Computed values

Within r2SCAN+D3(BJ)-ATM, a neutral lithium interstitial defect in HfO₄V (P2₁) (24 atoms per supercell) is found to have a net spin magnetic moment per cell of 5 μ_B and a maximum spin magnetic moment on a single atom of 1.148 μ_B. A neutral rubidium vacancy in AuRbSe (Cmcm) (biaxially strained by +1.5% in the (001) plane, cell of 24 atoms) was studied in LDA (remark: doubtful: the moment doesn't fit the electron count, so bands are partly filled on this k-mesh), where its net spin magnetic moment per cell equals 0.711 μ_B and its maximum spin magnetic moment on a single atom equals 0.094 μ_B. AlGa₂N₄Sc (P3m1) was studied in PBE, where its length of lattice vector a equals 3.266 Å and its c equals 10.55 Å. Within PET-OMat-S (machine-learned potential), an arsenic-for-germanium substitution (next to 1 Si and 3 Sn) in Ge₃Si₂Sn (P3m1) (1-in-12 replacement) is found to have an energy of substitution of -0.11 eV. A (100) film of gallium sesquioxide (Ga₂O₃) (≈12 Å thick, Ga → Al substitution at the outermost Ga sites) was studied in HSE06@PBE, where its CBM depth below vacuum equals 3.75 eV. A neutral nitrogen self-interstitial in 3C-aluminium nitride (54 atoms per supercell) was studied in PBE+D4, where its net spin magnetic moment per cell equals 1 μ_B and its maximum spin magnetic moment on a single atom equals 0.439 μ_B. the (010) AlAs₃GaIn surface (Imm2) (film thickness 6.2 Å) was studied in PBEsol, where its CBM depth below vacuum equals 4.77 eV. CsLaSi4 (C2221) was studied in PET-MAD-S 1.6 (machine-learned potential), where its formation energy equals -0.16 eV atom⁻¹.